First-principles data

optB88-vdW//rev-vdW-DF2 run on Ir(MeCp)(chd) adsorbed on Ir(111) precovered with 7.4 O per nm², 1.61 nm² cell, chd: 1,3-cyclohexadiene (remark: the same calculation in rev-vdW-DF2 missed its lab check on clean surfaces; an adsorbed state may be short-lived) finished: surface binding energy of the adsorbate, E_b (negative if bound) = -1.24 eV, ΔΔE_ads vs. clean surface (positive = weaker binding) = 0.02 eV
transition-state theory on r2SCAN+rVV10 (no better than guessing on published processes) run on bare Ru(0001) vs. methylated a-SiO2 as a SiOCH model (2.8 nm⁻² Si-CH3, 1.4 nm⁻² OH), initial uptake of dicarbonyl(cyclopentadienyl)cobalt after the inhibitor acetylacetone (enol) (100 Pa; a full layer wherever it stays), gas-phase precursor at a pressure of 10 Pa (remark: this method missed its lab check on sticking probabilities; first steps on ideal surfaces, not a film's selectivity; one patch of a glass that a learned potential made; the slab may have a lower form; this approach missed its lab check on selectivity; uptake on Ru(0001) may be too high) finished: log10[uptake rate on Ru(0001) / uptake rate on SiOCH] at 150 °C = 12.1, log10[uptake rate on Ru(0001) / uptake rate on SiOCH] at 250 °C = 8.9, log10[uptake rate on Ru(0001) / uptake rate on SiOCH] at 350 °C = 7.1
optB86b-vdW on r2SCAN geometries run on NiAl intermetallic (Pm-3m), vacancy-mediated migration of Ta, Ni-site substitutional–vacancy pair, vacancy also on the Ni site (remark: not checked against measurements) finished: vacancy–solute binding energy, positive for attraction = 0.17 eV
PBE0-D3(BJ)//ωB97X-D3(BJ) run on the gas-phase ion-pair formation e⁻ + ZnCl(hmds) → ZnCl⁻ + hmds⁺ (rearranged) + e⁻, hmds: bis(trimethylsilyl)amido (remark: not checked against measurements) finished: minimum energy thermochemically required for the reaction at 0 K = 7.35 eV
r2SCAN meta-GGA run on amorphous mixed oxide of indium, gallium and zinc in the atomic proportions 1:1:2, O atom (bonded to 2 In and 1 Ga; 3.36 Å from the defect) at interstitial H (charge -1; as H on metal; nearest metals Zn at 1.5 Å, In at 2.0 Å, In at 3.3 Å, Zn at 3.6 Å and In at 3.7 Å) (remark: not checked against measurements; a learned potential made the glass; usually not the lowest form at this charge; includes a lasting rearrangement of the glass; without the cell's charged background, about 0.2 eV higher per unit of positive charge; with the core hole its sign may differ) finished: initial-state O 1s core-level binding energy shift relative to the O average in the defect-free film = -0.59 eV, O 1s binding energy shift in the initial-state approximation, relative to the same atom without the defect = -0.33 eV
RPBE//rev-vdW-DF2 run on O loss from RuO(acac)* to give Ru(acac)* and O* on Ru(10-11), acac: acetylacetonate finished: forward activation barrier from the adsorbed reactant = 0.30 eV
HSE06//r2SCAN+rVV10 run on rearranged, initially bare β-Si3N4(0001) with 2.0 N/nm² each replaced by 3 Cl, reaction N(surface) + 3/2 Cl2(g) → 3 Cl(surface) + 1/2 N2(g), A = 1.50 nm² per surface cell (remark: not checked against measurements; a rebuilt layer, which a real surface needn't reach; its edge-sharing tetrahedra may be unusually reactive) finished: ΔE_r averaged over coverage from 0 to this value = -9.02 eV
harmonic transition-state theory on rev-vdW-DF2 run on SiClF2(a) → SiClF(a) + F(a) on the Si-terminated (110) face of Mo3Si (remark: this method missed its lab check on barriers) finished: log10 k_f(200 °C) in s⁻¹ = 5.9, log10 k_f(300 °C) in s⁻¹ = 7.1, log10 k_f(400 °C) in s⁻¹ = 8.0, log10(k_rev/s⁻¹) at 300 °C, per site at unit coverages = 10.5
r2SCAN meta-GGA run on amorphous mixed oxide of indium, gallium and zinc in the atomic proportions 2:2:1, O atom (bonded to 3 In; 3.00 Å from the defect) at interstitial H (charge +1; as a hydroxyl; nearest metals In at 2.6 Å, In at 2.8 Å, In at 2.9 Å, In at 3.0 Å and Ga at 3.1 Å) (remark: such values missed their lab check; a learned potential made the glass) finished: NQCC C_Q for ¹⁷O = 5.47 MHz, η_Q = 0.30
ωB97M-V//ωB97X-D3(BJ) run on gas-phase electron-impact dissociative ionization RuOCl4 + e⁻ → O⁺ + RuCl4 + 2e⁻ (remark: not checked against measurements; a ground state's spin is unsure) finished: minimum energy thermochemically required for the reaction at 0 K = 16.68 eV
rev-vdW-DF2//r2SCAN+rVV10 run on amorphous-state AlOF, reaction Al* + 3 F* + 2 CH4(g) → Al vacancy + AlF(CH3)2(g) + 2 HF(g) at a top Al atom (originally bonded to 4 F and 2 O), on a reconstructed surface, cell area 1.39 nm² (remark: r2SCAN+rVV10 missed its lab check on which materials etch; one site of one small amorphous model) finished: ΔE_overall per atom removed = 8.30 eV
DFT (PBEsol) run on cluster of 2 Ru atoms on TiN(111) where the next N layer is replaced in full by NH, no chemical reaction with the support (remark: the same calculation in r2SCAN+rVV10 missed its lab check; rests on an intact structure that is metastable against reacting with the surface; an idealized termination) finished: energy of the heaped or upright form less the flat-lying form = -0.19 eV
r2SCAN+rVV10//rev-vdW-DF2 run on MoCl4(ads) → MoCl3(ads) + Cl(ads) on Mo(110) at a C2H5 precoverage of 3.6 nm⁻², lateral cell area: 1.12 nm² (remark: the same calculation in rev-vdW-DF2 missed its lab check on clean surfaces' barriers; it may split as it lands; further bonds break past the saddle) finished: forward activation barrier from the adsorbed reactant = 0.23 eV
PBEsol + defect scattering theory run on Al5W intermetallic (P6322), Al-site vacancy, Al site, Wyckoff 2b (remark: not checked against measurements; only the initial slope, as a whole at.% may add far less; may not be converged with the cell's size) finished: direction-averaged residual resistivity per atomic percent in the dilute limit = 10.7 μΩ cm per at.%
HSE06-D3(BJ) on r2SCAN+rVV10 geometries run on HCl (one molecule) on hexagonal bilayer SiO2 (free-standing, no defects) (remark: r2SCAN+rVV10 missed its lab check on the few such cases measured) finished: physisorption energy (negative if bound) = -0.192 eV, E(in-pore minimum) − E(sheet) − E(free gas) = 0.104 eV
r2SCAN with HSE06 band edges run on wurtzite GaN (P63mc), Cr interstitial defect, μ_i = μ_i(pure element) for every species (remark: a lower state may be missing; an unsure finite-size correction; not checked against measurements) finished: formation energy ΔE_f with the Fermi level at the center of the bandgap = 4.60 eV, most stable charge state with the Fermi level at midgap = 3 e
r2SCAN + T-matrix and Boltzmann transport run on 3C-SiC (F-43m), Er on C's site, charge +3, Er relaxed off the site, like an interstitial beside a vacancy, no free-carrier scattering, 1e20 defects/cm³ (remark: this method missed its lab check on dopants that give free carriers; may not be converged in the phonon mesh) finished: lattice thermal conductivity at 300 K with defect scattering from the mass difference only = 173 W m⁻¹ K⁻¹
HSE06 hybrid DFT run on O vacancy in the vicinity of the a-InGaZnO4/a-HfO2 interface, 2.0 Å into the amorphous InGaZnO4 from interface 2, total charge +2, reaction: H in the O vacancy + H on a nearby anion → the vacancy + H2 (remark: one path at one site in one model; an end point may not be fully relaxed; may include a change elsewhere in the stack; a higher saddle may be missing; not checked against measurements) finished: E_a,rev = 0.82 eV
RPBE ΔSCF on r2SCAN+rVV10 geometries run on Si-terminated bare CoSi2(111) surface (outermost trilayer Si-Co-Si), surface Si atom (bonded to 3 Co and Si, and to N of the adsorbate; 0.3 Å above the adsorbate-free surface's top heavy atom; one of 2 alike) beside reacted Ta(NMe2)5 (split into C8H24N4Ta (on Co and Si) and C2H6N (on Si)), surface concentration Γ = 0.91 nm⁻² (remark: its lab check passed, but had no case like this; other products may be lower) finished: E_B(Si 2p3/2) (E_F = 0, calibrated to one experimental line) = 99.55 eV, Si 2p3/2 CLS relative to the substrate component = 0.05 eV
LAK on r2SCAN geometries run on indium zinc oxide (amorphous, 2 In per 1 Zn), In atom (with a share of the trapped electrons; neighbours O at 2.05, 2.18, 2.19 and 2.30 Å; nearest metal In at 2.83 Å; 2.03 Å from the defect) at an O vacancy (charge 0; the missing O was bonded to 3 In; nearest metals In at 1.6 Å, In at 2.0 Å, In at 2.3 Å, In at 3.6 Å and In at 3.6 Å) (remark: such values missed their lab check, which had only other elements; a learned potential made the glass; it may ionize in a larger cell) finished: ¹¹⁵In C_Q = -172 MHz, η_Q = 0.73
r2SCAN meta-GGA run on 4H-SiC:As (P63mc, 1.56% of Si sites, [As] = 7.6×10²⁰ cm⁻³), neutral dopant in a periodic supercell, quasi-cubic site with 4 C neighbors, undoped r2SCAN lattice parameters, 3m site symmetry, without SOC (remark: the same calculation in HSE06 missed its lab check; another form is close in energy, and other methods may prefer it) finished: calculated electron-induced band gap change in the pristine host (jellium model, equal carrier density) = -0.006 eV, optical mass m_opt with the donors replaced by host atoms and jellium at the same free-electron count = 0.420 mₑ, unscreened ω_p of the jellium-compensated pristine host at equal electron concentration = 1.58 eV
r2SCAN meta-GGA run on reduced-density amorphous InGaZnO4 (ρ = 5.53 g cm⁻³), O atom (bonded to 1 In, 2 Ga and 1 Zn; 2.93 Å from the defect) at an O vacancy holding two H (charge 0; as two H on metals; the missing O was bonded to 1 In and 2 Ga; nearest metals Ga at 1.6 Å, In at 2.2 Å, Ga at 2.5 Å, Zn at 2.9 Å and Ga at 3.6 Å) (remark: not checked against measurements; a learned potential made the glass; with the core hole its sign may differ) finished: initial-state O 1s core-level binding energy shift relative to the O average in the defect-free film = 0.22 eV, O 1s binding energy shift in the initial-state approximation, relative to the same atom without the defect = -0.17 eV
LAK on r2SCAN geometries run on GaAs (F-43m) with Cd on 3.7% of the Ga sites (8.1×10²⁰ cm⁻³), periodic array of neutral dopants, at the undoped r2SCAN lattice, no spin-orbit coupling (remark: not checked against measurements) finished: doping-induced valence band edge shift (aligned at the host cores) = 0.164 eV, spectral weight P_Km(k) of the valence band edge state = 87 %, projection of the VBM state onto Cd = 5.1 %, change in CBM energy due to doping, with the host atom cores as reference = 0.045 eV, Bloch spectral weight of the CB edge = 94 %, projection of the CBM state onto Cd = 0.2 %
transition-state theory on r2SCAN+rVV10 run on mono-Cl-terminated Si(100)-(2×1) (one Cl bonded to each dimer atom), etch step Cl2(g) → Cl (held as an anion, near the surface but with no covalent bond to it) + Cl (on the site's own Si and its neighbour Si), with the surface's Si-Si (the named bond) parted (the first reaction of Cl2 near the Si-Si dimer bond of (*Si)2(*SiCl)SiCl), A = 1.18 nm² per surface cell (remark: this method missed its lab check on barriers; another bond may react more easily) finished: base-10 logarithm of the forward rate per unoccupied site in s⁻¹, from the gas at 1 Torr, 25 °C = -6.1, base-10 logarithm of the forward rate per unoccupied site in s⁻¹, from the gas at 1 Torr, 250 °C = -2.4, base-10 logarithm of the forward rate per unoccupied site in s⁻¹, from the gas at 1 Torr, 600 °C = -0.3, base-10 logarithm of the forward rate constant in s⁻¹ at 25 °C, with the adsorbed state as the initial state = 0.8, base-10 logarithm of the forward rate constant in s⁻¹ at 250 °C, with the adsorbed state as the initial state = 5.4